Calculated properties

According to harmonic transition-state theory on optB88-vdW//rev-vdW-DF2, the reaction AlH3* + CuCl* → AlH3Cl* + Cu* on Al/Cu-terminated θ-CuAl2(101) (remark: the same calculation in rev-vdW-DF2 missed its lab check on barriers) has a log10 of the site-normalized forward rate constant in s⁻¹ at unit coverages, 200 °C of 10.2, a log10 of the site-normalized forward rate constant in s⁻¹ at unit coverages, 300 °C of 10.6, a log10 of the site-normalized forward rate constant in s⁻¹ at unit coverages, 400 °C of 10.8 and a log10 of the reverse rate coefficient in s⁻¹ per surface site at 300 °C, for unit coverages of the reacting species of 10.9.
According to HSE06 (relaxed in HSE06), interstitial H in loosely packed, low-density amorphous InGaZnO4 (4.75 g/cm³) (structure 4, 168 atoms per cell, EF = EC, μ = ½E(H2)) (remark: a learned potential made the glass; the activation energy is too high, to judge by measurements) has an E_f + Em (lowest formation energy, long-range migration barrier), q = +1 of 0.27 eV.
According to PBEsol on HSE06 geometries, Ge on Si's site next to interstitial Cu in diamond cubic Si [Fd-3m] (charge 0, spin 1/2, about C2v symmetry, nucleus: Cu with 9 Si at 2.42 to 2.76 Å and 1 Ge at 2.79 Å, part of the defect and with the most spin) (remark: transition-metal guests' couplings missed their lab check; probably depends on the cell's size) has a copper-63 isotropic hyperfine parameter of 1296 MHz and a ⁶³Cu anisotropic hyperfine constant b (A∥ = a + 2b) of -0.17 MHz.
At the HISS level, a Cr_Ga center in CuAu-type In0.5Ga0.5As (overall spin moment 3 μB when the defect charge is 0, 4 μB when it is -1) (remark: this method missed its lab check) shows an acceptor ionization energy (-/0) of 0.28 eV and an acceptor level (-/0) below Ec of 0.66 eV.